Calculated properties

Compound, System, Method, Remark, "Et − Ev (0/-1), Al0.25Ga0.75N [eV]"
(Si2Ga)≡N• dangling bond near the Si3N4/polar Al0.25Ga0.75N interfaces, 1.4 Å into the a-Si3N4 layer from interface 1 with the (0001) metal face of Al0.25Ga0.75N, DFT-r2SCAN, one site in one model; the carrier is trapped on other atoms nearby; the same calculation in HSE06 missed its lab check, 1.03